First-principles data

Within HSE06, AlBP2 (Pmn21) is found to have a calculated smallest direct gap of 1.307 eV.
The (11-20) surface plane of hexagonal RbZnP (rubidium zinc phosphide) (P6_3/mmc, No. 194) (thickness t = 6.1 Å) was studied in r2SCAN+D4, where its calculated smallest direct gap equals 1.405 eV.
The (010) surface plane of orthorhombic Ca2CdSb2 (calcium cadmium antimonide) (Pnma, No. 62) (thickness t = 9.2 Å) was studied in HSE06, where its calculated smallest direct gap equals 1.050 eV.
Within rev-vdW-DF2, rhombohedral Cd5S2Se3 (R3m, No. 160) is found to have a calculated smallest direct gap of 0.460 eV.
The (010) surface plane of monoclinic YCaO2Cl (C2/m, No. 12) (thickness t = 3.9 Å) was studied in r2SCAN+D3(BJ)-ATM, where its calculated smallest direct gap equals 4.168 eV.
Tl3SeF (P21/m) was studied in HSE06, where its calculated smallest direct gap equals 1.490 eV.
A sheet of IrSF (P3m1) (1 layer) was studied in HSE06+D3(BJ), where its calculated smallest direct gap equals 3.523 eV.
Within PBEsol, monoclinic HgAg2GeS3Se (Cm, No. 8) (remark: doubtful: the gap is so narrow that the bands may be crossed or inverted) is found to have a calculated smallest direct gap of 0.020 eV.